Formula	Space group	System	Functional	Result
BeGeN2	Pna21, #33	temperature: 300	Boltzmann equation in r²SCAN	r2SCAN BTE lattice thermal conductivity at room temperature, averaged over x, y and z 68.01 W/(m K); lowest directional κ_L at room temperature (r2SCAN) 66.0 W/(m K); max/min LTC anisotropy at room temperature (DFT-r2SCAN + BTE) 1.05; average frequency-normalised phonon linewidth at room temperature (Boltzmann transport, r2SCAN) 0.24 %; relative coherence contribution to the lattice thermal conductivity at room temperature (BTE, r2SCAN) 0.22 %
Na2N	Immm, #71	-	rev-vdW-DF2	average volume per atom 24.4 A^3/atom
CsCuO	Cmcm	temperature: 300, bands: hse06, carriers: holes, doping: 19	strained cells' levels (r²SCAN, without spin-orbit coupling)	hole deformation potential 2.2 eV
NaYCd2S4	P-3m1, #164	-	DFT-r2SCAN	mass density 4.00 g/cm³; signed distance to the hull of all other phases (positive above) 37 meV atom⁻¹; cohesive energy per atom 3.83 eV atom⁻¹
PtSe	P42/m, #84	-	DFT-HSE06	calculated smallest direct band-gap energy E_g,dir 1.17 eV
Co9SnGe8	P-6m2	spin-orbit: if heavy	Ziman's formula (on r²SCAN's electron-phonon coupling, with PBEsol's spin-orbit correction)	r2SCAN phonon-limited temperature coefficient of resistivity α at room temperature with any correction for spin-orbit coupling 0.367 % per K
ThAl4C4	I4/m, #87	-	DFT-r2SCAN	mass density 5.72 g/cm³; signed distance to the hull of all other phases (positive above) -28 meV atom⁻¹; cohesive energy per atom 5.97 eV atom⁻¹
Ca2LaIr	Pnma, #62	-	DFT-r2SCAN	average volume per atom 30.7 A^3/atom